{"formula": "CdTe", "case": "In on the Cd site next to P on the Te site, charge 0", "xc": "r2SCAN", "remark": "such values missed their lab check, which had only other elements", "initial-state Cd 3d binding-energy shift from the perfect crystal (mean over 3 atoms 3.2 Å from the defect's centre) [eV]": -0.18, "initial-state Te 3d binding-energy shift from the perfect crystal (mean over 3 atoms 3.6 Å from the defect's centre) [eV]": 0.24, "initial-state Te 3d binding-energy shift from the perfect crystal (mean over 5 atoms 4.8 Å from the defect's centre) [eV]": -0.06, "initial-state Te 3d binding-energy shift from the perfect crystal (mean over 3 atoms 5.6 Å from the defect's centre) [eV]": -0.08, "initial-state Cd 3d binding-energy shift from the perfect crystal (mean over 2 atoms 6.0 Å from the defect's centre) [eV]": 0.10}